Computed values

## MgCp2 adsorbed on hydroxylated α-Al2O3(0001), with 15.3 bridging OH per nm², coverage 0.73 per nm², intact
r2SCAN+rVV10 results
remark: partly dissociated, with a bond stretched by over 18%
largest Δd(C-C) on adsorption: 0.023 Å
largest adsorption-induced change in C-H bond length: 0.014 Å